DFT results

[HSE06] Sn2As3P [Cm]: net magnetic moment μ = 0.00 μB/atom
[r2SCAN with the gap of HSE06, with independent particles] TcSrO3 [Pm-3m]: extinction coefficient κ of the film at a wavelength of 365 nm = 1.56, film n at 365 nm = 3.81
[Meep, on r2SCAN] AuSr2Si3 [Fmmm]: WGP extinction ratio at λ = 365 nm = 30.8 dB, transmittance of the wire-grid polarizer at 365 nm = 65 %
[r2SCAN+rVV10] ordered InSb0.125P0.875 [P3m1]: shear modulus of elasticity = 31 GPa, modulus of elasticity in tension = 81 GPa
[r2SCAN+rVV10] HgCs2GeTe4 [Fddd]: density = 5.21 g/cm3, E_compound − E_competing phases = 50 meV/atom, crystal binding energy relative to isolated atoms = 2.66 eV per atom
[r2SCAN with the gap of HSE06, with independent particles] Sc2Pt2SnTe [I-42d]: extinction coefficient κ of the film at a wavelength of 365 nm = 2.33, film n at 365 nm = 3.15
[r2SCAN+rVV10] Sn2SrS3 [Imm2]: bulk modulus K = 45 GPa
[r²SCAN] (211)-oriented Sn2CuCa6N surface [Fm-3m]: surface energy per unit area = 0.77 J/m²
[r2SCAN+U] NbNiLaBaO6 [P2_1/m]: max. atomic moment = 1.69 Bohr magnetons, saturation magnetization = 0.00 T, energy change from FM to the most stable non-FM ordering = -30 meV per magnetic atom
[r²SCAN] Ni3V11Sc2 [P4/mmm]: volume per atom = 13.8 A^3/atom
[r²SCAN] CoZnS2 [P-4m2]: max. atomic moment = 2.25 Bohr magnetons, saturation magnetization = 0.00 T, energy change from FM to the most stable non-FM ordering = -158 meV per magnetic atom
[HSE06] Ca2OBr2 [Ibam], carriers: electrons: HSE06 electron effective mass along the lightest direction = 0.31 m_0, m_e* (HSE06, heaviest direction) = 0.39 m_0, assured conduction-band density of states effective mass at the HSE06 level = 0.35 m_0, HSE06 conduction-band complexity factor = 1, assured n-type complexity factor calculated with the HSE06 hybrid functional = 1, smallest HSE06-calculated vertical energy difference between the electron band and the next band near the CB edge = 1.45 eV
[r²SCAN] CoErSb [F-43m] (remark: 4f moments left out): max. atomic moment = 1.23 Bohr magnetons, saturation magnetization = 0.00 T, magnitude of the spin polarization at the Fermi level = 0.00 %, energy change from FM to the most stable non-FM ordering = -11 meV per magnetic atom
[HSE06+D3] zinc-blende AlP [F-43m], temperature: 300: κ_L along c at 300 K (HSE06, phonon BTE) = 111.49 W m⁻¹ K⁻¹; vs measured: thermal conductivity 92 W/(m K) (cubic)
[r²SCAN] Hf3Au4Sn4 [I-42m], (100) surface: surface energy per unit area = 1.41 J/m²
[r²SCAN] (11-20)-oriented Zn3CuTa2 surface [P6_3/mmc]: WF = 4.57 eV
[r2SCAN+rVV10] (001)-oriented ordered In0.25Ga0.75S surface [P2_1/m]: surface energy per unit area = 0.55 J/m²
[r2SCAN+rVV10] Cs2Ge2Te5 [C2/c]: heat of formation = -0.56 eV per atom
[r²SCAN] Ti5MgN6 [C2/m]: volume per atom = 9.5 A^3/atom
[TASK] orthorhombic TiCaO3: calculated bandgap energy = 3.20 eV; vs measured: band gap 3.46 eV (orthorhombic perovskite)
[Boltzmann equation in r2SCAN] Al2SiO5 [I4_1/amd], temperature: 600: lattice thermal conductivity (κ_xx + κ_yy + κ_zz)/3 at 600 K in r2SCAN = 8.9 W m⁻¹ K⁻¹, lattice thermal conductivity along the least conductive direction at 600 K (BTE, r2SCAN) = 4.70 W m⁻¹ K⁻¹, r2SCAN Boltzmann-transport lattice thermal conductivity anisotropy (highest/lowest direction) at 600 K = 2.36, mean relative phonon linewidth at 600 K (BTE, r2SCAN) = 3.66 %, Wigner coherence term as a fraction of the total lattice thermal conductivity at 600 K (r2SCAN, Boltzmann transport) = 16.61 %
[r2SCAN+rVV10] HfGa2S4 [P3m1]: shear modulus of elasticity = 22 GPa, modulus of elasticity in tension = 55 GPa
[r²SCAN] NbPaO5 [Pnma] (remark: with a line 96% as strong at 212 cm⁻¹): frequency of the most intense infrared-active mode = 504 cm⁻¹
[r2SCAN+U] CrAc2O6 [C2/c]: volume per atom = 15.5 A^3/atom